| formula | case | functional | remark | result |
|---|---|---|---|---|
| interstitial indium near the interface between amorphous SiO2 and amorphous InGaZnO4 in model 2 | 0.6 Å into the amorphous SiO2 from interface 1, bonded to 6 O at charge +3, bonded to 6 O at charge +1 | HISS | one site in one model; includes a wider rearrangement of the stack; not converged with the cell's size; the same calculation in HSE06 missed its lab check | effective correlation energy U (charge +2) -1.34 eV |
| interstitial H near the interface of SiO2 on relaxed Si0.75Ge0.25(001) | 0.2 Å into the Si0.75Ge0.25 from interface 1, bonded to 2 Si at charge +1, bonded to 1 Si at charge -1 | TASK | one site in one model; its depth differs with its charge; the same calculation in HSE06 missed its lab check | effective correlation energy U (charge 0) -0.32 eV |
| an O vacancy near the interface of orthorhombic HfO2(100) on amorphous SiO2 | 0.3 Å into the orthorhombic HfO2 from interface 1, at a site bonded to 2 Hf + 1 Si | TASK | one site in one model; includes a wider rearrangement of the stack; the same calculation in HSE06 missed its lab check | effective correlation energy U (charge +1) -2.00 eV; effective correlation energy U (charge 0) 2.29 eV |
| interstitial C near the SiO2 interfaces with the +c and −c polar faces of 4H-SiC (interface model 3) | 1.5 Å into the 4H-SiC from interface 1, the Si face, (0001), of 4H-SiC against SiO2, bonded to 2 C + 1 Si at charge +2, bonded to 1 C + 3 Si at charge -2 | TASK | one site in one model; the defect moves or rebonds away from this site; its depth differs with its charge; the same calculation in HSE06 missed its lab check | effective correlation energy U (charge +1) 1.65 eV; effective correlation energy U (charge 0) 0.98 eV |